First-principles data

Crystal, Symmetry, Theory, Static index of refraction (electronic only), Electronic part of the relative permittivity (ε_el), Refractive index at a wavelength of 589 nm, Birefringence in the long-wavelength limit, Δn at 589 nm, Constringence
Ba3Y2O5Cl2, I4/mmm, r2SCAN shifted to the HSE06 gap, 1.87, 3.48, 1.90, 0.004, 0.005, 41